Calculated properties

| formula | symmetry | method | result |
|---|---|---|---|
| FeNi5Cu2 | I4/mmm | r²SCAN | imaginary part of the interband dielectric function at 3 eV 11; imaginary part of the interband dielectric function at 5 eV 5.0 |
| HfBa2As3 | Cmcm, No. 63 | r2SCAN+rVV10 | imaginary part of the interband dielectric function at 0.5 eV 1.4; imaginary part of the interband dielectric function at 0.75 eV 0.56; imaginary part of the interband dielectric function at 1 eV 1.3; imaginary part of the interband dielectric function at 1.25 eV 5.9; imaginary part of the interband dielectric function at 1.5 eV 4.6; imaginary part of the interband dielectric function at 2 eV 6.5 |
| Sc3Rh3Ge2Si | P-62m | r²SCAN | imaginary part of the interband dielectric function at 3 eV 20; imaginary part of the interband dielectric function at 5 eV 8.9 |
| InGd | P4/mmm, No. 123 | r²SCAN | imaginary part of the interband dielectric function at 0.5 eV 39; imaginary part of the interband dielectric function at 0.75 eV 31; imaginary part of the interband dielectric function at 1 eV 27; imaginary part of the interband dielectric function at 1.25 eV 18; imaginary part of the interband dielectric function at 1.5 eV 17; imaginary part of the interband dielectric function at 2 eV 19 |
| AlAu3Ba2 | Pmm2, No. 25 | r²SCAN | imaginary part of the interband dielectric function at 3 eV 5.3; imaginary part of the interband dielectric function at 5 eV 6.0 |
| In4PtSr | Cmcm, No. 63 | r²SCAN | imaginary part of the interband dielectric function at 3 eV 10; imaginary part of the interband dielectric function at 5 eV 4.4 |
| BiAu3Ba | C2/m, No. 12 | r2SCAN+rVV10 | imaginary part of the interband dielectric function at 3 eV 9.3; imaginary part of the interband dielectric function at 5 eV 6.3 |
| Ir6RhTi5 | Immm, No. 71 | r²SCAN | imaginary part of the interband dielectric function at 0.5 eV 63; imaginary part of the interband dielectric function at 0.75 eV 42; imaginary part of the interband dielectric function at 1 eV 30; imaginary part of the interband dielectric function at 1.25 eV 33; imaginary part of the interband dielectric function at 1.5 eV 34; imaginary part of the interband dielectric function at 2 eV 31 |
| Pd6HfSb | P4/mmm, No. 123 | r²SCAN | imaginary part of the interband dielectric function at 3 eV 18; imaginary part of the interband dielectric function at 5 eV 8.8 |
| WZrSi | Pnma, No. 62 | r²SCAN | imaginary part of the interband dielectric function at 0.5 eV 69; imaginary part of the interband dielectric function at 0.75 eV 42; imaginary part of the interband dielectric function at 1 eV 31; imaginary part of the interband dielectric function at 1.25 eV 28; imaginary part of the interband dielectric function at 1.5 eV 22; imaginary part of the interband dielectric function at 2 eV 21 |
| Sn4Pd3RhSr2 | P-4m2, No. 115 | r²SCAN | imaginary part of the interband dielectric function at 0.5 eV 39; imaginary part of the interband dielectric function at 0.75 eV 50; imaginary part of the interband dielectric function at 1 eV 37; imaginary part of the interband dielectric function at 1.25 eV 31; imaginary part of the interband dielectric function at 1.5 eV 19; imaginary part of the interband dielectric function at 2 eV 9.8 |
| CuPdRhZr | F-43m, No. 216 | r²SCAN | imaginary part of the interband dielectric function at 3 eV 17; imaginary part of the interband dielectric function at 5 eV 8.9 |
| PdAsS | P213 | r²SCAN | imaginary part of the interband dielectric function at 0.5 eV 89; imaginary part of the interband dielectric function at 0.75 eV 27; imaginary part of the interband dielectric function at 1 eV 16; imaginary part of the interband dielectric function at 1.25 eV 16; imaginary part of the interband dielectric function at 1.5 eV 19; imaginary part of the interband dielectric function at 2 eV 13 |
| Ag10CaSr | Pmmm, No. 47 | r²SCAN | imaginary part of the interband dielectric function at 0.5 eV 25; imaginary part of the interband dielectric function at 0.75 eV 18; imaginary part of the interband dielectric function at 1 eV 19; imaginary part of the interband dielectric function at 1.25 eV 18; imaginary part of the interband dielectric function at 1.5 eV 15; imaginary part of the interband dielectric function at 2 eV 5.0 |
| NbScB4 | Immm, No. 71 | r²SCAN | imaginary part of the interband dielectric function at 0.5 eV 38; imaginary part of the interband dielectric function at 0.75 eV 43; imaginary part of the interband dielectric function at 1 eV 45; imaginary part of the interband dielectric function at 1.25 eV 31; imaginary part of the interband dielectric function at 1.5 eV 25; imaginary part of the interband dielectric function at 2 eV 19 |
| Cu9Ni2Y3 | Immm, No. 71 | r²SCAN | imaginary part of the interband dielectric function at 0.5 eV 116; imaginary part of the interband dielectric function at 0.75 eV 58; imaginary part of the interband dielectric function at 1 eV 33; imaginary part of the interband dielectric function at 1.25 eV 25; imaginary part of the interband dielectric function at 1.5 eV 23; imaginary part of the interband dielectric function at 2 eV 16 |
| Al9Ag2Y3 | Immm, No. 71 | r²SCAN | imaginary part of the interband dielectric function at 0.5 eV 60; imaginary part of the interband dielectric function at 0.75 eV 47; imaginary part of the interband dielectric function at 1 eV 33; imaginary part of the interband dielectric function at 1.25 eV 39; imaginary part of the interband dielectric function at 1.5 eV 33; imaginary part of the interband dielectric function at 2 eV 31 |
| HfIrAu | I4mm | r²SCAN | imaginary part of the interband dielectric function at 0.5 eV 48; imaginary part of the interband dielectric function at 0.75 eV 54; imaginary part of the interband dielectric function at 1 eV 32; imaginary part of the interband dielectric function at 1.25 eV 15; imaginary part of the interband dielectric function at 1.5 eV 11; imaginary part of the interband dielectric function at 2 eV 11 |
| SnZnMg14 | Amm2, No. 38 | r²SCAN | imaginary part of the interband dielectric function at 3 eV 3.4; imaginary part of the interband dielectric function at 5 eV 0.69 |
| Bi2GaInAu4 | P2/m, No. 10 | r²SCAN | imaginary part of the interband dielectric function at 0.5 eV 85; imaginary part of the interband dielectric function at 0.75 eV 60; imaginary part of the interband dielectric function at 1 eV 60; imaginary part of the interband dielectric function at 1.25 eV 36; imaginary part of the interband dielectric function at 1.5 eV 23; imaginary part of the interband dielectric function at 2 eV 14 |
| Y3MgC4 | Immm | r²SCAN | imaginary part of the interband dielectric function at 3 eV 5.5; imaginary part of the interband dielectric function at 5 eV 7.2 |
| NbPd9Sn2 | P4/mmm | r²SCAN | imaginary part of the interband dielectric function at 0.5 eV 43; imaginary part of the interband dielectric function at 0.75 eV 50; imaginary part of the interband dielectric function at 1 eV 42; imaginary part of the interband dielectric function at 1.25 eV 49; imaginary part of the interband dielectric function at 1.5 eV 51; imaginary part of the interband dielectric function at 2 eV 35 |
| RhVMg | P4/nmm, No. 129 | r²SCAN | imaginary part of the interband dielectric function at 3 eV 22; imaginary part of the interband dielectric function at 5 eV 9.2 |
| Al2CuLa2 | C2/m, No. 12 | r²SCAN | imaginary part of the interband dielectric function at 0.5 eV 72; imaginary part of the interband dielectric function at 0.75 eV 48; imaginary part of the interband dielectric function at 1 eV 41; imaginary part of the interband dielectric function at 1.25 eV 32; imaginary part of the interband dielectric function at 1.5 eV 26; imaginary part of the interband dielectric function at 2 eV 23 |